Simulation summary

Ba₂GeO₂Te₂ (No. 11), (110) facet, 9.3 Å thick film
functional: HSE06
EA: 1.78 eV

beryllium nitride, (101̄0)-cut slab, ≈7 Å thick, Be → Zn substitution at the outermost Be sites
functional: HISS
EA: 2.00 eV

chalcopyrite CuBSe₂, (110) facet, 5.6 Å thick film
functional: WC
EA: 4.30 eV

Ca3VN3 (Cmcm), (001) surface, 5.0 Å film
functional: r2SCAN
EA: 1.88 eV